According to DFT (r2SCAN), the (110) VCoSi surface (space group F-43m) (slab thickness = 7.6 Å) has a mean distance to the nearest neighbour of 2.252 Å, a distance between the film's outermost nuclei of 5.641 Å and a shortest distance between two atoms of 2.231 Å.
According to DFT (r2SCAN), an indium-for-germanium substitution in CaHgGeSe3 (space group P-6) (1-in-6 replacement) has a lattice constant a of 7.102 Å, a lattice constant c of 4.287 Å, a mean distance from the doped site to its 3 nearest neighbours of 2.499 Å and a change in volume per atom of -0.933 %.